{"compound": "diamond (carbon)", "system": "point defect C_i, charge +1, spin 1/2, about D2 symmetry, nucleus: C with 4 C at 1.52 to 1.54 Å, 4.64 Å from the atom with the most spin, mean of 4 alike", "method": "DD-PBE0 on HSE06 geometries", "isotropic ¹³C hyperfine coupling a [MHz]": 3.21, "axial ¹³C hyperfine coupling b (A∥ = a + 2b) [MHz]": 0.47, "net spin on the atom (in its Voronoi cell) [electrons]": 0.004}